Crystal & Symmetry & System & Theory & Remark & Lowest carrier injection barrier from cubic-phase SiC calculated with HSE06 for the lowest-energy facet [eV] \\
\hline
Zn3O(SO4)2 & Cmcm & (001) surface & band alignment (HSE06, as a correction to r2SCAN) & from the mean of two faces 0.8 eV apart; about 1.5 eV less on a face of like energy & 1.56 \\